DFT results

Within ωB97X-D3(BJ), gaseous Au(C2H4)⁻ (singlet, in loosely held pieces, anion of: (ethylene)gold) is found to have a Hirshfeld charge on Au of -0.85 e. Within ωB97X-D3(BJ), gaseous AuO⁺ (triplet, cation of: gold monoxide) is found to have a Hirshfeld charge on Au of 0.83 e, a Hirshfeld charge on O of 0.17 e, an unpaired spin population on gold from Hirshfeld analysis of 0.28 and an unpaired spin population on oxygen from Hirshfeld analysis of 1.72. gaseous AuMe(PF3)⁺ (doublet, cation of: methyl(trifluorophosphine)gold) was studied in ωB97X-D3(BJ), where its Hirshfeld charge on Au equals 0.42 e, its Hirshfeld partial charge on the methyl (Me) ligand equals 0.23 e, its PF3 Hirshfeld charge equals 0.35 e, its unpaired spin population on gold from Hirshfeld analysis equals 0.31, its sum of Hirshfeld atomic spin populations over the methyl ligand equals 0.65 and its Hirshfeld spin population on the trifluorophosphine ligand equals 0.04. Within ωB97X-D3(BJ), gaseous Au(N2)⁺ (singlet, rearranged, cation of: (dinitrogen)gold) is found to have a Hirshfeld charge on Au of 0.77 e.